Simulation summary

1. trigonal Li2CaSiO4 in P3121: rigid-ion Morse (force field) (remark: without LO-TO splitting) highest phonon wavenumber at q = 0 (without LO–TO splitting) 908 cm⁻¹
2. tetragonal In2SbBi in P4mm, at 6 gigapascals: PBE+D3(BJ) (remark: without LO-TO splitting) highest phonon wavenumber at q = 0 (without LO–TO splitting) 141 cm⁻¹
3. SnGeSeTe in R3m, +3% uniaxial strain along [0001]: MACE-MPA-0 (machine-learned potential) (remark: without LO-TO splitting) highest phonon wavenumber at q = 0 (without LO–TO splitting) 174 cm⁻¹
4. monoclinic YScAl4N6 in Cm: PET-OMAD-S (machine-learned potential) (remark: without LO-TO splitting) highest phonon wavenumber at q = 0 (without LO–TO splitting) 752 cm⁻¹
5. Ge in P43212, -1.2% uniaxial strain along [110]: CHGNet 0.3.0 (machine-learned potential) (remark: doubtful: it relaxed to a cell whose proportions differ from the given one's by over 8%; without LO-TO splitting) highest phonon wavenumber at q = 0 (without LO–TO splitting) 167 cm⁻¹; vs measured: unstrained Ge (diamond, Fd-3m): highest zone-centre phonon 300.7 cm⁻¹ (single crystal, 298 K, Raman scattering)
6. HfRh3 in Pm-3m: SevenNet-l3i5 (machine-learned potential) (remark: without LO-TO splitting) highest phonon wavenumber at q = 0 (without LO–TO splitting) 191 cm⁻¹
7. γ-TiH in P42/mmc: MACE-MPA-0 (machine-learned potential) (remark: without LO-TO splitting) highest phonon wavenumber at q = 0 (without LO–TO splitting) 1427 cm⁻¹
8. B1 HfC: r²SCAN (remark: without LO-TO splitting) highest phonon wavenumber at q = 0 (without LO–TO splitting) 420 cm⁻¹
9. monoclinic GeCdZn2O4 in Pm: MACE-MPA-0 (machine-learned potential) (remark: without LO-TO splitting) highest phonon wavenumber at q = 0 (without LO–TO splitting) 550 cm⁻¹
10. orthorhombic FeTeSe in Pmn21, +0.75% uniaxial strain parallel to [010]: PBEsol (remark: without LO-TO splitting) highest phonon wavenumber at q = 0 (without LO–TO splitting) 293 cm⁻¹
11. trigonal Zn2SSe in P3m1, -1.5% uniaxial strain parallel to [11-20]: Stillinger-Weber (force field) (remark: without LO-TO splitting) highest phonon wavenumber at q = 0 (without LO–TO splitting) 448 cm⁻¹
12. CuAu-ordered Ga2AsSb: PBE (remark: without LO-TO splitting) highest phonon wavenumber at q = 0 (without LO–TO splitting) 219 cm⁻¹
13. tetragonal In3PAs2 in I-4m2: LDA (remark: without LO-TO splitting) highest phonon wavenumber at q = 0 (without LO–TO splitting) 305 cm⁻¹
14. hcp Ta in P63/mmc: LDA (remark: without LO-TO splitting) highest phonon wavenumber at q = 0 (without LO–TO splitting) 197 cm⁻¹
15. tetragonal ZrVCN in P4/mmm: MACE-MPA-0 (machine-learned potential) (remark: without LO-TO splitting) highest phonon wavenumber at q = 0 (without LO–TO splitting) 533 cm⁻¹
16. Ba2Au2CS in P-6m2: PET-MAD-S 1.6 (machine-learned potential) (remark: without LO-TO splitting) highest phonon wavenumber at q = 0 (without LO–TO splitting) 174 cm⁻¹